{"formula": "V_O defect in amorphous InGaZnO4 with a low density of 5.24 g/cm³", "case": "mean over samples, EF = E_CBM, vs. ½O2", "xc": "hybrid DFT (HSE06)", "remark": "a learned potential made the glass; not checked against measurements", "E_f + Em (lowest formation energy, long-range migration barrier), q = +2 [eV]": 4.08}
{"formula": "interstitial hydrogen in amorphous indium gallium zinc oxide (In:Ga:Zn = 3:1:1)", "case": "mean over samples, EF = E_CBM, vs. ½H2", "xc": "hybrid DFT (HSE06)", "remark": "a learned potential made the glass; the activation energy is too high, to judge by measurements", "E_f + Em (lowest formation energy, long-range migration barrier), q = +1 [eV]": 0.03}
{"formula": "an O vacancy in amorphous In-Ga oxide (In:Ga = 3:1)", "case": "180-atom sample no. 3, Fermi level at the conduction band minimum, against ½O2", "xc": "DD-PBE0", "remark": "a learned potential made the glass; not checked against measurements", "E_f + Em (lowest formation energy, long-range migration barrier), q = +2 [eV]": 3.64}
{"formula": "V_O in amorphous In-Ga-Zn-O (In:Ga:Zn = 1:3:6 at. ratio)", "case": "154-atom model no. 3, EF = E_CBM, chemical potential from ½O2", "xc": "HISS", "remark": "a learned potential made the glass; not checked against measurements; the highest saddle's energy is only estimated", "E_f + Em (lowest formation energy, long-range migration barrier), q = +2 [eV]": 5.57}
{"formula": "oxygen vacancy (V_O) in amorphous indium gallium oxide with In:Ga = 1:1", "case": "180-atom model no. 2, EF = E_CBM, chemical potential from ½O2", "xc": "HISS", "remark": "a learned potential made the glass; not checked against measurements; corrected for the glass's own relaxation", "E_f + Em (lowest formation energy, long-range migration barrier), q = +2 [eV]": 4.60}
{"formula": "oxygen vacancy (V_O) in amorphous gallium zinc oxide with Ga:Zn = 5:1", "case": "174-atom model no. 6, EF = E_CBM, chemical potential from ½O2", "xc": "hybrid DFT (HSE06)", "remark": "a learned potential made the glass; not checked against measurements", "E_f + Em (lowest formation energy, long-range migration barrier), q = +2 [eV]": 5.42}
{"formula": "H_i in a-In-Zn-O (In:Zn = 1:2)", "case": "156-atom model no. 3, EF = E_CBM, chemical potential from ½H2", "xc": "DD-PBE0", "remark": "a learned potential made the glass; the activation energy is too high, to judge by measurements", "E_f + Em (lowest formation energy, long-range migration barrier), q = +1 [eV]": 0.38}
{"formula": "H_i in a-Ga-Zn-O (Ga:Zn = 2:1)", "case": "168-atom model no. 6, EF = E_CBM, chemical potential from ½H2", "xc": "HISS", "remark": "a learned potential made the glass; the activation energy is too high, to judge by measurements", "E_f + Em (lowest formation energy, long-range migration barrier), q = +1 [eV]": 1.58}
{"formula": "H_i in a-In-Ga-O (In:Ga = 1:5)", "case": "180-atom model no. 2, EF = E_CBM, chemical potential from ½H2", "xc": "HISS", "remark": "a learned potential made the glass; the activation energy is too high, to judge by measurements", "E_f + Em (lowest formation energy, long-range migration barrier), q = +1 [eV]": 1.32}
{"formula": "V_O in amorphous In-Ga-Zn-O (In:Ga:Zn = 2:1:2 at. ratio)", "case": "161-atom model no. 2, EF = E_CBM, chemical potential from ½O2", "xc": "DFT (r2SCAN)", "remark": "a learned potential made the glass; not checked against measurements", "E_f + Em (lowest formation energy, long-range migration barrier), q = +2 [eV]": 2.92}
{"formula": "V_O in amorphous In-Ga-Zn-O (In:Ga:Zn = 5:1:3 at. ratio)", "case": "168-atom model no. 6, EF = E_CBM, chemical potential from ½O2", "xc": "DD-PBE0", "remark": "a learned potential made the glass; not checked against measurements", "E_f + Em (lowest formation energy, long-range migration barrier), q = +2 [eV]": 3.29}
{"formula": "oxygen vacancy (V_O) in amorphous gallium zinc oxide with Ga:Zn = 1:2", "case": "mean over samples, EF = E_CBM, vs. ½O2", "xc": "hybrid DFT (HSE06)", "remark": "a learned potential made the glass; not checked against measurements", "E_f + Em (lowest formation energy, long-range migration barrier), q = +2 [eV]": 4.66}